Calculated properties

When rhombohedral MgCN2 (R-3m) is calculated with PBE0, the calculated lowest direct band-gap energy E_dir is 6.615 eV. We ran PBEsol on rhombohedral MoNbTiP3 (R3) and found that its elastic constant C33 is 410.4 GPa, its elastic constant C44 is 195.9 GPa, its isotropic Poisson ratio (VRH) is 0.233, its polycrystalline longitudinal sound velocity is 7.667 km s⁻¹, its speed of sound (shear waves, polycrystal) is 4.522 km s⁻¹ and its elastic Debye temperature θD is 607.4 K. We ran HSE06 on TaNi6Si4 (P-6m2) and found that its atomic volume is 11.6 A^3/atom. When orthorhombic Pt5Ag3 (Amm2) is calculated with HSE06, the lowest ω_opt(Γ) (< 0 if imaginary) is 47.07 1/cm. We ran PBEsol on thortveitite (Sc2Si2O7) (uniaxial strain ∥ [001]: +1%, transverse dimensions constant) and found that its static relative permittivity is 10.6. We ran PBEsol on monoclinic Cd2MgSeSTe (Cm) (remark: doubtful) and found that its mean high-frequency relative permittivity is 6.579 and its static refractive index n(0) averaged over directions is 2.565. We ran AM05 on B1 TiC (+0.75% uniaxial strain parallel to [001]) and found that its density of states within about 0.2 eV of the Fermi energy is 0.150 states/eV per atom, its ⟨vF⟩ is 5.587 10⁵ m/s, its Drude ħω_p (rms average over x, y and z) is 3.565 eV, its ab-plane unscreened plasma frequency is 3.562 eV, its bare c-axis plasma frequency ωp,c is 3.570 eV and its product of resistivity and electron mean free path, averaged over directions is 23.86 10⁻¹⁶ Ω m². Measurements on Mg0.5Zn0.5O (alloy) find a band gap of 4.5 eV (film, metastable solid solution). We ran B1WC on orthorhombic ZnMgO2 (Pmmn) and found that its calculated band gap Eg is 3.90 eV. When tetragonal ScSr2SbO6 (I4/m) (biaxial ε∥ = +0.8%, (110) plane) is calculated with MACE-MPA-0 (machine-learned potential), the atomic volume is 13.6 A^3/atom. We ran HSE06 on tetragonal NbTaAu2Ag4S8 (P-4m2) (biaxial ε∥ = -1%, (001) plane) and found that its relative change in the (001) interplanar spacing is 0.320 %. We ran PET-OMAD-S (machine-learned potential) on rhombohedral GaIn6SbAs6 (R3m) and found that its elastic constant C44 is 22.63 GPa, its isotropic Poisson ratio (VRH) is 0.289, its calculated Vickers hardness (empirical relation) is 3.948 GPa, its polycrystalline longitudinal sound velocity is 3.973 km s⁻¹, its speed of sound (shear waves, polycrystal) is 2.166 km s⁻¹ and its elastic Debye temperature θD is 236.0 K. When tetragonal CoNiS2 (P-4m2) (+0.5% uniaxial strain parallel to [100]) is calculated with mBEEF, the net spin moment is 0.06 μB/atom. We ran rev-vdW-DF2 on trigonal PbH2CdO2Cl2 (P3m1) and found that its me* is 0.33 mₑ. We ran r2SCAN+rVV10 on monoclinic W2NbVC2 (Pm) and found that its atomic volume is 12.4 A^3/atom. When hexagonal ZnLaSi (P-6m2) (biaxial ε∥ = +3%, (0001) plane) is calculated with HSE06, the density of states within about 0.2 eV of the Fermi energy is 0.510 states/eV per atom, the ⟨vF⟩ is 4.634 10⁵ m/s, the E_strained − E_unstrained is 23.60 meV/atom and the mean biaxial stress (tension positive) is 5.321 GPa. When Ru2C (Pnnm) (on the lattice of Co2C) is calculated with HSE06, the calculated band gap Eg is 0.00 eV.